Computed values

| formula | symmetry | functional | δ(²⁵Mg) [ppm] |
|---|---|---|---|
| tetragonal Ag2MgGeSe4 | #82 | GIPAW in r²SCAN-L, on the structure from r²SCAN | 57.6 |
| monoclinic Na2MgGeO4 | #7 | GIPAW in r²SCAN-L, on the structure from r²SCAN | 41.1 |